cobalt copper arsenide (CoCuAs4) (space group P-1, no. 2), (110) slab, 5.8 Å film by GGA-PBE -> surface energy σ 0.48 J m⁻²
Y2O3 (space group R-3c), (0001) surface, 7.6 Å film by DFT-LDA (remark: doubtful: it includes the strain energy of another functional's geometry) -> surface energy σ 1.61 J m⁻² [measured: Y2O3 (cubic, Ia-3): mean surface energy 1.66 J/m² (surface enthalpy)]